DFT results

At the r²SCAN+rVV10 level, the etch step (*O)2Si(CH3)2 + HF(g) + HF(g) → (*O)2SiF(CH3) + CH4(g) + HF(g) (HF replacing CH3, with a second HF as the proton's relay) on non-crystalline SiO2 carrying 4.1 Si-CH3 moieties per nm² (Si site, starting coordination 2 O (1.64, 1.65 Å) + 2 C (1.84, 1.85 Å), rupture of the 1.85 Å bond, lateral cell area 1.45 nm²) (remark: this method missed its lab check on barriers; may include the release of crowding strain; one patch of a glass that a learned potential made; one site of one small amorphous model) shows an E_act (adsorbed reactants → TS) of 1.97 eV, a barrier height relative to the separated reactants of 1.02 eV and a transition-state energy relative to the adsorbed products of 3.25 eV.
At the HSE06-D3(BJ)//r²SCAN+rVV10 level, the reaction AsH3(g) → AsH2* + H* (dissociative adsorption) at the two atoms of the upper terrace's last dimer (bare Si and bare Si) on otherwise H-passivated Si(001)-2×1 surface with rebonded SB steps (A = 4.73 nm² per surface cell) (remark: r2SCAN+rVV10 missed its lab check on barriers) shows a barrier height referenced to the adsorbed state of 0.48 eV, a transition state energy with respect to the isolated reactants of -0.33 eV and an activation energy of the reverse reaction of 2.24 eV.
At the rev-vdW-DF2//r²SCAN+rVV10 level, the reaction NH2* + MeSH → SMe* + NH3 (MeSH = methanethiol) on non-crystalline Si3N4 with 4.3 surface NH2 and 4.3 surface NH per square nanometer (A = 1.16 nm² per cell) (remark: r2SCAN+rVV10 missed its lab check on barriers; its edge-sharing tetrahedra may be unusually reactive; one patch of a glass that a learned potential made; the slab has a lower form) shows a surface reaction barrier starting from the adsorbed state of 1.03 eV and a TS energy relative to separated reactants of 0.45 eV.
At the r²SCAN+rVV10 level, the reaction BH3(g) → BH2* + H* (dissociative adsorption) at two neighbouring atoms of a step's edge (bare C and bare C) on bilayer-stepped 4H-SiC(0001), otherwise H-saturated (A = 2.62 nm² per surface cell) (remark: this method missed its lab check on barriers; a spin crossing wasn't calculated) shows a barrier height referenced to the adsorbed state of 0.11 eV, a transition state energy with respect to the isolated reactants of -0.70 eV and an activation energy of the reverse reaction of 3.66 eV.
At the ωB97M-V//r²SCAN+rVV10 level, the reaction NH2* + H* → NH* + H2(g) (elimination from an adsorbed fragment; the group's H leaves with the other site's H) at two neighbouring top atoms (Ga-NH2 and Ga-H) on H-terminated GaN(0001) apart from the reaction site (H-covered to 0.75 monolayer, 1.05 nm² periodic surface cell) (remark: not checked against measurements; the surface rearranged as it relaxed) shows a forward activation energy of 2.08 eV and a barrier for the back reaction of the adsorbed products of 0.74 eV.
At the rev-vdW-DF2//r²SCAN+rVV10 level, the reaction Mo(CO)6 → Mo(CO)5* + CO on amorphous InGaZnO4 with 6.9 OH per nm² (1.16 nm² cell) (remark: r2SCAN+rVV10 missed its lab check on barriers; one patch of a glass that a learned potential made; the slab has a lower form) shows a surface reaction barrier starting from the adsorbed state of 1.18 eV and a TS energy relative to separated reactants of 0.56 eV.
At the ωB97M-V//r²SCAN+rVV10 level, the ligand transfer F* + AlH(CH3)2 → H* + AlF(CH3)2, which hands H to a top Hf atom (originally bonded to 5 F and 3 O) on fluorinated m-HfO2(-111) with 18.3 F/nm² (surface area of 1.31 nm² per cell) (remark: r2SCAN+rVV10 missed its lab check on barriers; a lower path may exist; other bonds change too; the starting site has a lower form; the surface is metastable, as it has a lower form) shows an E(TS) − E(adsorbed state) of 1.07 eV, a TS energy relative to separated reactants of -0.68 eV, an E_TS − E_products(ads) of 1.76 eV and an overall activation barrier including product desorption (maximum energy increase from any state to a subsequent one) of 2.46 eV.
At the HSE06-D3(BJ)//r²SCAN+rVV10 with a ωB97M-V cluster correction level, the reaction SiH3* + H* → SiH2* + H2(g) (elimination from an adsorbed fragment; the group's H leaves with the other site's H) at two bonded surface atoms (Ge-SiH3 and Ge-H) on otherwise H-covered Si(110) (1.25 nm² cell) (remark: not checked against measurements; may be too high, as the path was followed without spin) shows a forward activation energy of 2.61 eV.
At the r²SCAN+rVV10 level, the reaction Ru(dmbd)(CO)3 → Ru(CO)3* + dmbd* (Ru(dmbd)(CO)3 = tricarbonyl(2,3-dimethylbutadiene)ruthenium) at a full inhibitor layer of butanethiol (bound by BuSH → C4H9S* + ½ H2; 5.6 per nm²), less one molecule per cell, on bare TiN(100) (1.78 nm² cell) (remark: not checked against measurements; from a constrained structure, not a true saddle; its electronic state is in doubt; the inhibitors move aside, over an unknown barrier; the reference layer relaxed to a lower form) shows a surface reaction barrier starting from the adsorbed state of 4.78 eV.
According to RPBE//r²SCAN+rVV10, the reaction Hacac → acac* + H* (by O-H scission; Hacac = acetylacetone (enol)) on clean Cu(111) (A = 0.88 nm² per cell) (remark: r2SCAN+rVV10 missed its lab check on barriers) has a surface reaction barrier starting from the adsorbed state of 1.19 eV and a TS energy relative to separated reactants of 1.79 eV.
At the RPBE//r²SCAN+rVV10 level, the etch step (*Ge)2(*GeH)GeH + H2O(g) + NH3(g) → (*Ge)2(*GeH)Ge(OH) + H2(g) + NH3(g) (H2O replacing H, with NH3 as the proton's relay) on dimerized Ge(100)-(2×1) with one terminal Ge-H bond per dimer atom (simulation cell of 1.28 nm²) (remark: r2SCAN+rVV10 missed its lab check on barriers) shows an E_act (adsorbed reactants → TS) of 1.29 eV, a barrier height relative to the separated reactants of 1.34 eV, a transition-state energy relative to the adsorbed products of 1.13 eV and an overall E_a (max. rise from any state to a later one, incl. desorption) of 1.34 eV.
At the HSE06-D3(BJ)//r²SCAN+rVV10 level, the reaction Hf(NO3)4 → Hf(NO3)3* + NO3* on hydroxylated monoclinic ZrO2(-111), with 4.5 bridging OH per nm² (1.33 nm² cell) (remark: r2SCAN+rVV10 missed its lab check on barriers; a higher saddle may lie on the way; includes a rearrangement of the surface; the adsorbed molecule has a nearly broken bond) shows a surface reaction barrier starting from the adsorbed state of 0.69 eV.